First-principles data

HfZrO<sub>4</sub> in Pc, complex of Ta incorporated on the Hf sublattice and Sr incorporated on the Hf sublattice (Ta<sub>Hf</sub>–Sr<sub>Hf</sub>), polar orthorhombic phase, Hf and Zr in alternate (001) planes, charge -2, spin 1/2, about C1 symmetry, nucleus: Hf with 7 O at 2.03 to 2.26 Å, 3.75 Å from the atom with the most spin by DD-PBE0 on HSE06 geometries => Voronoi spin population of the atom 0.006 electrons